With rev-vdW-DF2 on r2SCAN+rVV10 geometries, we obtain for one triplet O2 molecule in amorphous SiO2 of ordinary density, built by bond switching (at one cell's bottleneck, in a ring of 7 Si and 7 O atoms, centred 2.36 Å from the nearest atom of the undisturbed glass, closest contact O to O 2.48 Å) (remark: the same calculation in r2SCAN+rVV10 missed its lab check on average over such films; the glass is a bond-switching model; the search can miss sites where the gas takes an electron or reacts) an ETS − E_gas for permeation (TS: highest point of the easiest path through the glass, gas: free-gas reference state) of 0.81 eV and an Ea for diffusion (highest transition state on the easiest route through the glass vs. the most stable site) of 1.07 eV.